First-principles data

formula & symmetry & system & method & remark & formation enthalpy [eV/atom] \\
\hline
Po2SO3 & Pn-3m & - & rSCAN & doubtful: it includes the strain energy of another functional's geometry & -0.38 \\
ullmannite-type IrSbSe & - & - & PET-OMAD-S (machine-learned potential) & - & -0.48 \\
trigonal ordered NbTe$_{1.75}$S$_{0.25}$ & P3m1 & - & rev-vdW-DF2 & - & -0.51 \\
monoclinic Mg$_{2}$Se$_{3}$TeZn$_{2}$ & Cm & - & MS1 & doubtful: it includes the strain energy of another functional's geometry & -0.92 \\
trigonal Ag$_{7}$Au$_{2}$ & P$\bar{3}$1m & - & PET-OMat-S (machine-learned potential) & - & -0.04 \\
CaLaYAg & P4mm & - & GGA-PBEsol & - & -0.12 \\
orthorhombic MnPd$_{2}$Pt$_{2}$Zn$_{3}$ & Pmmm & - & HSE06 & - & -0.74 \\
tetragonal B$_{4}$CO$_{4}$ & I$\bar{4}$ & - & LDA & doubtful: it includes the strain energy of another functional's geometry & -2.05 \\
hexagonal Mo$_{6}$P$_{4}$Zr & P$\bar{6}$m2 & - & AM05 & doubtful: it includes the strain energy of another functional's geometry & -0.68 \\
tetragonal NbPd$_{12}$TaZn$_{2}$ & I4/mmm & - & GGA-PBEsol & - & -0.48 \\
monoclinic AsNb$_{6}$PS$_{12}$ & Pm & - & GGA-PBEsol & - & -0.83 \\
monoclinic Ga$_{3}$LaN$_{6}$Y$_{2}$ & C2 & - & SOGGA & - & -1.04 \\
trigonal Te$_{6}$TiWZr & P312 & - & rev-vdW-DF2 & - & -0.47 \\
monoclinic Cl$_{4}$KOOs & C2/m & 2D form, 1 layer thick & rVV10 & - & -1.17 \\
cubic FeGaRhZr & F$\bar{4}$3m & - & GGA-PBEsol & - & -0.60 \\
Ca4Bi4O8ICl3 & Cm & - & r²SCAN & - & -2.17 \\
monoclinic CdHgSe$_{4}$Tl$_{4}$ & P2/m & - & HSE06 & - & -0.35 \\
monoclinic As$_{12}$Be$_{3}$Ge$_{5}$SiZn$_{3}$ & C2 & - & GGA-PBEsol & - & -0.14 \\
LaCu2GaSn & P4/nmm & - & r²SCAN & - & -0.51 \\
trigonal Al$_{3}$IrMo$_{3}$Pt & P3 & - & PET-OMAD-S (machine-learned potential) & - & -0.28 \\
monoclinic BiSbSc$_{2}$Te$_{6}$ & Pm & 2D form, 1 layer thick & TM & doubtful: it includes the strain energy of another functional's geometry & -0.67 \\
tetragonal CuP$_{2}$Si & I$\bar{4}$2d & - & GGA-PBEsol & - & -0.14 \\
monoclinic S$_{5}$Se$_{2}$TeZr$_{4}$ & Cm & - & vdW-DF-cx & doubtful: it includes the strain energy of another functional's geometry & -1.63 \\
MgSc2B6 & P6/mmm & - & PET-OMat-S (machine-learned potential) & - & -0.60 \\